Calculated properties

Compound, Symmetry, Case, experiment, Theory, Remark, Electron affinity (EA) [eV]
tetragonal silica(110) surface, I-4, 12.5 Å slab, SiO2 (amorphous): electron affinity = 0.9 eV (298 K), PBE, -, 4.3
β-zirconium nitride chloride, -, "nanosheet, layer number N = 1", -, r2SCAN+rVV10, -, 4.7
orthorhombic Ga2NAs(100) surface, Pmn2_1, 5.4 Å slab, -, r2SCAN, -, 4.2
monoclinic hafnium oxide(010) surface, P2_1/c, 7.8 Å slab, HfO2 (phase not stated): electron affinity = 2.5 eV, LDA, -, 1.6
WSeTe, P-3m1, "sheet, 1 layer", -, HSE06@PBE, doubtful, 3.5
diamond (carbon), -, "(111) face, d_slab = 12.3 Å, hydrogen termination", -, PBE+D2, -, 0.8
Hf3S4Se2, -, "neutral v(S) (site 2 of 2) in a sheet, supercell size: 27 atoms", -, HSE06, -, 4.6
monoclinic HgP4(010) surface, P2_1/c, 13.0 Å slab, -, PBEsol, -, 4.4
orthorhombic In2GaAl2Sb5(100) surface, Imm2, 6.8 Å slab, -, PBEsol, -, 4.4
orthorhombic HfZr3O8(001) surface, Immm, 10.4 Å slab, -, HSE06, -, 3.8
orthorhombic Hg2ZnTe3(010) surface, Imm2, 20.6 Å slab, -, PBEsol, -, 4.8
Sb4SeSTe4, Pm, "sheet, 1 layer", -, HSE06, doubtful, 4.2
columbite-type tin dioxide(001) surface, -, 10.6 Å slab, SnO2 (P42/mnm): electron affinity = 4.8 eV, PBE, -, 6.8
orthorhombic indium(I) chloride(001) surface, Cmcm, 6.8 Å slab, -, PBEsol, -, 3.2
orthorhombic In2AlAs2Sb(100) surface, Imm2, 8.7 Å slab, -, HSE06+D3(BJ), -, 3.6
MgSiO3, C2/m, "(100) surface, 12.6 Å film", -, PBE, -, 3.2
monoclinic Mg4I5Br3, Cm, "nanosheet, layer number N = 1", -, PBE+D3(BJ), -, 2.7
SnGeSi4, P3m1, "(11-20) surface, 4.0 Å film, hydrogen-capped", -, HSE06@PBE, -, 2.7
rutile titanium dioxide(001) surface, -, 5.8 Å slab, "TiO2 (rutile, P42/mnm): electron affinity = 3.9 eV (approximate)", PBE, -, 4.0
rhombohedral Hf3SSe5, R3, "nanosheet, layer number N = 1", -, HSE06@PBE, -, 4.6
hexagonal indium monotelluride, P-6m2, "nanosheet, N = 2 layers", -, PBE+D3, doubtful, 4.0
gallium nitride, -, "(10-10)-cut slab, ~8 Å thick, outermost Ga replaced by Al", -, PBEsol, -, 3.7
trigonal MoSeTe, P-3m1, "nanosheet, N = 3 layers", -, rev-vdW-DF2, doubtful, 4.6
gallium(II) sulfide, -, nanosheet, -, SCAN, -, 3.7